crystal & symmetry & method & 5p orbital population per Sb atom (occupied states) & occupied Sb 5p band center relative to the Fermi level [eV] & 2p orbital population per O atom (occupied states) & occupied O 2p band center relative to the Fermi level [eV] \\
\hline
Ba3AgSb2O9 & P-3m1 & r²SCAN & 1.1 & -5.40 & 5.2 & -2.79 \\